DFT results

optB88-vdW gives Fe3 Mn1 Ni12 [P4/mmm] a DOS within ~0.4 eV of EF of 0.899 states/eV per atom, a spin polarization near the Fermi level of -39.74 % and a largest local spin magnetic moment μ_spin of 3.225 μB. r²SCAN gives Al2 Li1 Pt1 [Fm3̄m] a DOS within ~0.4 eV of EF of 0.202 states/eV per atom. LDA predicts that a substitutional lead impurity at the antimony site in Cu2 Sb1 [P4/nmm] (1-in-8 replacement) has a DOS within ~0.4 eV of EF of 0.300 states/eV per atom. r²SCAN+SOC gives a substitutional titanium impurity at the hafnium site in Au1 Hf2 [I4/mmm] (1-in-18 doping, with -0.75% equibiaxial strain parallel to (001)) a DOS within ~0.4 eV of EF of 0.427 states/eV per atom. r²SCAN gives B4 Ta1 Zn1 [Pmmm] a DOS within ~0.4 eV of EF of 0.159 states/eV per atom. LDA predicts that Hf1 N6 Nb3 Ta2 [Pm] has a DOS within ~0.4 eV of EF of 0.279 states/eV per atom. r²SCAN gives body-centered tetragonal In a DOS within ~0.4 eV of EF of 0.419 states/eV per atom. GGA-PBE gives a substitutional germanium impurity at the aluminum site (site 1 of 2) in Al3 Sc1 [P4/mmm] (16.7% Ge doping, -1.5% biaxial strain in the (001) plane) a DOS within ~0.4 eV of EF of 0.422 states/eV per atom. rSCAN gives a substitutional antimony impurity at the titanium site in Ba2 Nb1 O6 Ti1 [P4/mmm] (1-in-4 replacement) a DOS within ~0.4 eV of EF of 0.167 states/eV per atom. LDA predicts that a substitutional bismuth impurity at the tin site in Cu4 Mg1 Sn1 [F4̄3m] (1-in-4 replacement) has a DOS within ~0.4 eV of EF of 0.204 states/eV per atom. GGA-PBE predicts that a neutral Al vacancy (8-fold site) in Y3Ti3Al2C2 [P4mm] (30-atom cell) has a DOS within ~0.4 eV of EF of 0.831 states/eV per atom. r²SCAN gives a substitutional zinc impurity at the aluminum site in Al2 Cu1 [P3̄m1] (1-in-18 replacement) a DOS within ~0.4 eV of EF of 0.258 states/eV per atom. GGA-PBEsol predicts that a substitutional zinc impurity at the cobalt site in Co1 Cu1 La1 Si2 [I4̄m2] (1-in-5 replacement) has a DOS within ~0.4 eV of EF of 0.612 states/eV per atom, a spin polarization near the Fermi level of -15.60 %, a cell spin magnetic moment of 1.964 μB and a largest local spin magnetic moment μ_spin of 0.434 μB. GGA-PBEsol gives LiTi2O4 [Imm2] a DOS within ~0.4 eV of EF of 0.228 states/eV per atom. GGA-PBE predicts that neutral aluminum on the titanium site in Al1 N1 Ti2 [P6₃/mmc] (simulation box of 32 atoms) has a DOS within ~0.4 eV of EF of 0.432 states/eV per atom. r²SCAN predicts that a neutral B interstitial in Rh5PtB6 [R32] (24-atom cell) has a DOS within ~0.4 eV of EF of 0.270 states/eV per atom. LDA gives Co2 Mo1 Nb1 Si2 [Pmn2₁] (remark: doubtful: the average over energy may be far from the value at the Fermi level itself, and can even change the other way) a DOS within ~0.4 eV of EF of 0.624 states/eV per atom. GFN1-xTB (tight binding) gives a substitutional tin impurity at the titanium site (site 2 of 2) in Li1 S6 Ti3 [P3̄m1] (1-in-9 replacement) (remark: doubtful: it relaxed to a cell whose proportions differ from the given one's by over 8%) a DOS within ~0.4 eV of EF of 0.733 states/eV per atom. r²SCAN gives Te substituting for Sb in Ga3PAsSb [P3m1] (25% Te) a DOS within ~0.4 eV of EF of 0.151 states/eV per atom. GGA-PBEsol gives Sc substituting for Zr in ZrCoNiSi2 [I-4m2] (1 in 5) a DOS within ~0.4 eV of EF of 0.664 states/eV per atom, a spin polarization near the Fermi level of 2.46 % and a largest local spin magnetic moment μ_spin of 0.401 μB. AM05 gives a substitutional zirconium impurity at the hafnium site in Hf3 N4 Nb1 [Pm3̄m] (with 16.7% zirconium) a DOS within ~0.4 eV of EF of 0.387 states/eV per atom. GFN1-xTB (tight binding) predicts that a neutral tungsten monovacancy in Nb1 Se4 W1 [P6̄m2] (simulation box of 24 atoms) (remark: doubtful: it relaxed to a cell whose proportions differ from the given one's by over 8%) has a DOS within ~0.4 eV of EF of 0.899 states/eV per atom. GGA-PBEsol predicts that a substitutional gallium impurity at the silicon site in La1 Ru3 Si2 [P6/mmm] (with 25% gallium) has a DOS within ~0.4 eV of EF of 0.907 states/eV per atom. LAK predicts that neutral oxygen in an interstitial position in Mo1 N1 [P6₃/mmc] (simulation box of 32 atoms) has a DOS within ~0.4 eV of EF of 0.385 states/eV per atom.